| Compound | Case | Functional | Maximal single-atom displacement in the host sheet [angstrom] | Total magnetization [Bohr magnetons] |
|---|---|---|---|---|
| one HF molecule on free-standing monolayer h-BN with a triangular 16-atom hole (ten B and six N) whose 12 rim atoms are replaced by O | the relaxed defect's two sides differ, and one is called the upper, in its physisorption well on the way out below | r²SCAN+rVV10 | 0.07 | 0.00 |